crystal & space group & system & method & remark & formation energy [eV per atom] & measured \\
\hline
Cr2 V1 & P2$_1$/m & - & GGA-PBEsol & - & -0.05 & - \\
Ag1 Sc1 Zn4 & P6$_3$mc & - & HSE & - & -0.20 & - \\
Pb2 S2 Se3 Zn3 & Imm2 & - & r²SCAN & - & -0.66 & - \\
ordered Cs$_2$PdTe$_{1.5}$Se$_{0.5}$ & C2/m & Cm-ordered, unlike-pair fraction 0% & AM05 & doubtful: it includes the strain energy of another functional's geometry & -0.78 & - \\
Ge2 Ir1 Ni3 & P3m1 & - & r²SCAN & doubtful: it includes the strain energy of another functional's geometry & -0.18 & - \\
C4 Cr4 Lu1 & I4/m & - & SevenNet-0 (machine-learned potential) & - & -0.33 & - \\
Cl5 Cu1 Na4 & R3m & - & r²SCAN & - & -1.67 & - \\
B1 Mn6 Zr2 & Fm$\bar{3}$m & - & SevenNet-0 (machine-learned potential) & - & -0.11 & - \\
FeIr3 & I4/mmm & - & HSE & - & -0.18 & - \\
Zr6GeSb2 & P-62m & P-62m order with 42% unlike pairs & AM05 & doubtful: it includes the strain energy of another functional's geometry & -0.69 & - \\
ordered PdSi$_{0.25}$Ge$_{0.75}$ & Pmm2 & - & SevenNet-l3i5 (machine-learned potential) & - & 0.32 & - \\
Al4 Pt1 Rh3 & R$\bar{3}$m & - & GGA-PBEsol & - & -1.01 & - \\
Al4 Co2 Cu1 & R$\bar{3}$m & - & GGA-PBEsol & - & -0.42 & - \\
Ba5BiPO2 & Cm & - & SevenNet-0+D3(BJ) (machine-learned potential) & - & -1.71 & - \\
Ni3 Pd3 Pt2 & R3m & moments aligned ferromagnetically & r²SCAN & - & -0.05 & - \\
Ca1 In1 Ru1 & Pnma & - & MACE-MPA-0 (machine-learned potential) & - & -0.07 & - \\
Rh1 S2 Tl1 & R3m & - & HSE & - & -0.58 & - \\
Al4 Cu1 La2 Pd3 & P$\bar{4}$m2 & - & vdW-DF-cx & doubtful: it includes the strain energy of another functional's geometry & -0.70 & - \\
Mn1 Ni8 Pd1 Pt2 & Amm2 & - & r²SCAN & - & -0.13 & - \\
Sc3Hf2NbIr6 & Cmmm & - & LDA+SOC & - & -0.86 & - \\
Al2 Ca1 Cu2 Mg1 & P$\bar{3}$m1 & - & r²SCAN & - & -0.23 & - \\
Mg3SSe2 & P3m1 & - & PET-OMAD-S+D3(BJ) (machine-learned potential) & - & -1.27 & - \\
Ag2 Al1 Se4 Sr1 & I222 & - & GGA-PBEsol & - & -0.80 & - \\
Cr1 Se4 Zr1 & P2/m & - & vdW-DF-C09 & doubtful: it includes the strain energy of another functional's geometry & -0.89 & - \\
Sn5 Sr1 Te6 & C2/m & - & GGA-PBEsol & - & -0.50 & - \\
Ba2La2O5 & P4/mmm & - & SevenNet-0 (machine-learned potential) & - & -2.94 & - \\
Cd1 Se2 Te1 Zn2 & P3m1 & - & r²SCAN & - & -0.68 & - \\
Re1 Se4 Ti1 & Cmmm & - & rMS-RPBEl & - & -0.29 & - \\
Al3 Ru4 Ta1 & Cmmm & - & SG4 & doubtful: it includes the strain energy of another functional's geometry & -0.68 & - \\
Mn3 Ni1 Si4 Y2 & P$\bar{4}$m2 & - & PET-OMat-S (machine-learned potential) & - & -0.69 & - \\
Sc4PTeSeS & P2/m & - & GGA-PBEsol & - & -1.65 & - \\
Hf2 Si1 & Pnma & - & r²SCAN & - & -0.62 & Hf2 Si1 (I4/mcm): formation enthalpy -190 kJ/mol, or -0.65 eV/atom (298 K) \\